Simulation summary

Sn2PbP2Se6 (space group P-3) | PET-OMAD-S (machine-learned potential) | V/N: 26.8 Å^3/atom
Ir$_4$Bi$_3$SbSe$_4$ (space group R3) | GGA-PBEsol | E$_{form}$: -0.32 eV per atom
Na2ScO6I (space group R-3), (11-20) surface, 11.0 Å film | GGA-PBEsol | surface formation energy: 1.37 J m-2
LaMn6Sn4Ge2 (space group P6/mmm), (10-11) surface, 4.1 Å film | LDA | electronic DOS in a window of about ±0.2 eV centered on the Fermi energy: 0.932 states/eV per atom | spin polarization around the Fermi energy: -20.56 % | largest local spin magnetic moment μ$_{spin}$: 3.732 μ_B